OFR2 predicts that K2RuBr6 (Fm-3m) has a mean atomic volume of 28.9 Å^3/atom. DFT-r2SCAN predicts that Zr2Pd2LiAg (No. 38) has a N(E) within ~0.2 eV of E_F of 0.441 states/eV per atom. HISS gives TaZnGaGe (No. 119) a N(E) within ~0.2 eV of E_F of 0.274 states/eV per atom, a Fermi-surface average of v_F of 4.850 10⁵ m/s, a G_Hill of 89.39 GPa, a Young's modulus E in the Hill approximation of 223.4 GPa, a C11 of 264.7 GPa and a C12 of 143.2 GPa. DFT-r2SCAN gives CdAu5Ag2 (Immm) a calculated E_gap of 0.00 eV. vdW-DF-cx predicts that BeCd3Se2Te2 (No. 25) has a calculated E_gap of 0.60 eV. LDA (VWN) predicts that Ti4Al3Ag (No. 139) has a N(E) within ~0.4 eV of E_F of 0.979 states/eV per atom. SevenNet-l3i5 (machine-learned potential) predicts that ordered CoAlSi0.25Ge0.75 (No. 107) has a G_Hill of 32.11 GPa, a Young's modulus E in the Hill approximation of 88.92 GPa, a max. Γ phonon freq. (computed cell) of 340.6 cm^-1, a mixing energy relative to CoAlGe and CoAlSi in the P4/nmm structure of -1.495 meV atom⁻¹, a Poisson's ratio (Voigt–Reuss–Hill average) of 0.385 and a polycrystalline longitudinal elastic wave velocity v_l of 5.448 km/s. DFT-PBEsol gives Na3LiH4Te4 (P1) a heat of formation of -0.36 eV per atom. r2SCAN+rVV10 gives Sn2PtS6 (No. 162) a heat of formation of -0.60 eV per atom. DFT-r2SCAN predicts that TiRhCu2 (No. 129) has a N(E) within ~0.2 eV of E_F of 0.627 states/eV per atom. DFT-r2SCAN gives CaScAg2Pb2 (P-3m1) (remark: without LO-TO splitting) an ω_max(Γ) of 196 cm^-1. DFT-HSE06 gives MgNb2S6 (No. 12) (using the MgV2S6 cell parameters) a calculated smallest direct gap of 2.121 eV.